Task: estimate the HSE06 + spin-orbit coupling result for the GaAsP (P content 6.25%)/Ge heterojunction on Ge(110) (remark: this method failed a lab check: barrier for electrons).
Answer: electron barrier from the first layer into the second -0.0304 eV

Task: estimate the a dielectric-dependent hybrid + spin-orbit coupling result for the β-(Al0.125Ga0.875)2O3/β-Ga2O3 heterojunction on β-(Al0.125Ga0.875)2O3(−201).
Answer: electron barrier from the first layer into the second -0.192 eV, calculated first layer's gap 5.31 eV and calculated second layer's gap 5.12 eV

Q: What does HSE06 + spin-orbit coupling give for the GaAsP (P content 37.5%)/GaAsP (P content 87.5%) heterojunction on GaAs(110)?
A: The electron barrier from the first layer into the second is 0.0141 eV, the hole barrier from the first layer into the second is 0.158 eV, the calculated first layer's gap is 1.55 eV and the calculated second layer's gap is 1.72 eV.

Task: estimate the HSE06 + spin-orbit coupling result for the Al₀.₃₁₂₅Ga₀.₆₈₇₅As₀.₅₆₂₅P₀.₄₃₇₅/In₀.₂₅Al₀.₇₅As₀.₃₁₂₅P₀.₆₈₇₅ heterojunction on In₀.₂₅Al₀.₇₅P(001).
Answer: electron barrier from the first layer into the second -0.300 eV, hole barrier from the first layer into the second 0.294 eV, calculated first layer's gap 2.01 eV and calculated second layer's gap 2.00 eV

Q: What does HSE06 + spin-orbit coupling give for the In₀.₂₅Ga₀.₇₅As₀.₆₂₅Sb₀.₃₇₅/In₀.₁₂₅Ga₀.₈₇₅As₀.₈₇₅Sb₀.₁₂₅ heterojunction on InP(001)?
A: The electron barrier from the first layer into the second is -0.111 eV, the hole barrier from the first layer into the second is 0.189 eV, the calculated first layer's gap is 0.496 eV and the calculated second layer's gap is 0.574 eV.

Task: estimate the a dielectric-dependent hybrid + spin-orbit coupling result for the β-Al₀.₇₅In₀.₂₅GaO₃/β-Ga₂O₃ heterojunction on β-Ga₂O₃(010).
Answer: electron barrier from the first layer into the second -0.518 eV, calculated first layer's gap 5.54 eV and calculated second layer's gap 5.04 eV

Q: What does HSE06 + spin-orbit coupling give for In0.1875Al0.8125N/AlN on AlN(0001)?
A: The electron barrier from the first layer into the second is 1.28 eV, the calculated first layer's gap is 3.61 eV and the calculated second layer's gap is 5.64 eV.

Task: estimate the HSE06 + spin-orbit coupling result for the Hg₀.₆₂₅Mg₀.₃₇₅Se₀.₀₆₂₅Te₀.₉₃₇₅/HgMgTe (Hg content 37.5%) heterojunction on CdTe(001).
Answer: electron barrier from the first layer into the second 0.458 eV, hole barrier from the first layer into the second 0.257 eV, calculated first layer's gap 0.703 eV and calculated second layer's gap 1.42 eV